{"formula": "Sc5C3N", "sg": "P63mc, no. 186", "xc": "PBEsol", "remark": "doubtful: differences from other cells or methods may come from unequal k-meshes, smearings or other settings", "lowest optical phonon at the zone centre (negative if imaginary) [cm⁻¹]": 34.51}
{"formula": "Al2AgNaS4", "sg": "I-4, no. 82", "case": "-1% biaxial strain in the (001) plane", "xc": "r²SCAN", "lowest optical phonon at the zone centre (negative if imaginary) [cm⁻¹]": 59.25}
{"formula": "ramsdellite TiO2", "xc": "r²SCAN", "lowest optical phonon at the zone centre (negative if imaginary) [cm⁻¹]": 57.82}
{"formula": "ordered PbCdS1.5Se0.5", "sg": "R-3m, no. 166", "case": "+1.2% shear strain between [1-100] and [0001]", "xc": "PET-MAD-S 1.6 (machine-learned potential)", "lowest optical phonon at the zone centre (negative if imaginary) [cm⁻¹]": 42.47}
{"formula": "AlAuSe2", "sg": "R-3m, no. 166", "xc": "PET-OMat-S (machine-learned potential)", "lowest optical phonon at the zone centre (negative if imaginary) [cm⁻¹]": 54.14}
{"formula": "AlAsO4", "sg": "Cmmm, no. 65", "xc": "SevenNet-0 (machine-learned potential)", "lowest optical phonon at the zone centre (negative if imaginary) [cm⁻¹]": 177.6}
{"formula": "GaRb2H5", "sg": "I4mm, no. 107", "case": "on the lattice of Rb2AuH5", "xc": "r²SCAN", "lowest optical phonon at the zone centre (negative if imaginary) [cm⁻¹]": -490.1, "mean electronic relative permittivity": 2.714, "long-wavelength refractive index (mean over directions)": 1.647}
{"formula": "Cd3SnSSe3", "sg": "R3m, no. 160", "case": "at 1.5 GPa", "xc": "r²SCAN", "lowest optical phonon at the zone centre (negative if imaginary) [cm⁻¹]": 51.06}
{"formula": "GaMoAs", "sg": "P4/nmm, no. 129", "xc": "PBEsol", "lowest optical phonon at the zone centre (negative if imaginary) [cm⁻¹]": 119.9}
{"formula": "Cr3Si", "sg": "Fm-3m", "case": "+0.8% uniaxial strain along [001]", "xc": "SevenNet-0 (machine-learned potential)", "lowest optical phonon at the zone centre (negative if imaginary) [cm⁻¹]": 53.10}
{"formula": "NbSc4Te4", "sg": "C2/m, no. 12", "case": "on the lattice of Sc4SbTe4", "xc": "PET-MAD-S 1.6 (machine-learned potential)", "lowest optical phonon at the zone centre (negative if imaginary) [cm⁻¹]": 37.58}
{"formula": "MgSF", "sg": "C2/m", "xc": "vdW-DF-cx", "lowest optical phonon at the zone centre (negative if imaginary) [cm⁻¹]": 109.8}
{"formula": "RhTi2", "sg": "I4/mmm, no. 139", "xc": "SG4", "lowest optical phonon at the zone centre (negative if imaginary) [cm⁻¹]": 180.8}
{"formula": "PdBaTe2", "sg": "I-4m2, no. 119", "xc": "r²SCAN", "lowest optical phonon at the zone centre (negative if imaginary) [cm⁻¹]": 48.93}
{"formula": "Ru2LaGeP", "sg": "I4mm, no. 107", "xc": "PBEsol", "lowest optical phonon at the zone centre (negative if imaginary) [cm⁻¹]": 116.1}
{"formula": "ordered Ga0.25Al0.75P0.25As0.75", "sg": "Cm, no. 8", "case": "on the lattice of GaAl3PSb3", "xc": "r²SCAN", "lowest optical phonon at the zone centre (negative if imaginary) [cm⁻¹]": 81.84}
{"formula": "hexagonal-diamond Ge", "case": "-1.2% biaxial strain in the (11-20) plane", "xc": "SevenNet-l3i5 (machine-learned potential)", "lowest optical phonon at the zone centre (negative if imaginary) [cm⁻¹]": 64.11}
{"formula": "Sr2Mg3O5", "sg": "Immm", "case": "-0.8% uniaxial strain along [001]", "xc": "PBEsol", "lowest optical phonon at the zone centre (negative if imaginary) [cm⁻¹]": -106.0, "mean electronic relative permittivity": 3.806, "long-wavelength refractive index (mean over directions)": 1.951}
{"formula": "Cu4PtAg", "sg": "F-43m, no. 216", "xc": "PET-OMAD-S (machine-learned potential)", "lowest optical phonon at the zone centre (negative if imaginary) [cm⁻¹]": 63.76}
{"formula": "ZnInAsSe", "sg": "R3m", "xc": "r²SCAN", "lowest optical phonon at the zone centre (negative if imaginary) [cm⁻¹]": 48.23, "mean lattice thermal conductivity at 300 K [W/(m K)]": 9.503, "lattice thermal conductivity across the c axis at 300 K [W/(m K)]": 9.230, "lattice thermal conductivity along the c axis at 300 K [W/(m K)]": 10.05, "mean lattice thermal conductivity at 300 K with a single isotope of each element [W/(m K)]": 9.628}
{"formula": "AgLaOSe", "sg": "P4/nmm, no. 129", "case": "-1% uniaxial strain along [001]", "xc": "r²SCAN", "lowest optical phonon at the zone centre (negative if imaginary) [cm⁻¹]": 43.01, "mean electronic relative permittivity": 6.738, "long-wavelength refractive index (mean over directions)": 2.596}
{"formula": "FeNbF6", "sg": "Fm-3m", "case": "+0.5% biaxial strain in the (001) plane", "xc": "r²SCAN", "remark": "doubtful: the run may have ended in a false, metastable or unconverged electronic or spin state", "lowest optical phonon at the zone centre (negative if imaginary) [cm⁻¹]": -964.1}
{"formula": "SnPb3STe3", "sg": "R3m, no. 160", "xc": "PET-OMAD-S (machine-learned potential)", "lowest optical phonon at the zone centre (negative if imaginary) [cm⁻¹]": 35.53}
{"formula": "ZnBaO2", "sg": "P3121, no. 152", "case": "-3% uniaxial strain along [1-100], other dimensions held", "xc": "HSE06", "lowest optical phonon at the zone centre (negative if imaginary) [cm⁻¹]": 72.78}